Calculated properties

With r2SCAN + SOC, we obtain for PbTe2 in Pa-3 (remark: The undoped crystal's own electrons and holes change the coefficient by 10 μV/K or more up to 10¹⁹ per cm³ at 300 K, up to 10²⁰ at 600 K and up to 10²¹ at 900 K, and the second set's often at heavier doping and lower temperature too. Those values, of which some even have their sign reversed, hang on the gap, and on giving electrons and holes the same relaxation time. r2SCAN can close a real gap. HSE06 gives these bands no gap) an undoped Seebeck coefficient at 300 K in the density-of-states scattering model of 29 uV/K, an undoped Seebeck coefficient at 600 K in the density-of-states scattering model of 69 uV/K and an undoped Seebeck coefficient at 900 K in the density-of-states scattering model of 68 uV/K. With r²SCAN, we obtain for Li2LaNpO2Se2 in P4mm a La NQCC (absolute value) of 40.8 MHz, a highest-frequency La NQR line of 8.75 MHz, an electric field gradient Vzz at O of -0.79 ×10²¹ V/m², a quadrupole asymmetry parameter for oxygen of 0.59, an O NQCC (absolute value) of 0.490 MHz and a highest-frequency O NQR line of 0.139 MHz.